Calculated properties

Calculations on Se1 Si1 Zr1 (P4/nmm, no. 129) with r2SCAN meta-GGA yield an electrical resistivity along the a axis at 300 K of 16 uOhm cm and a ρ_c(300 K) of 60 uOhm cm.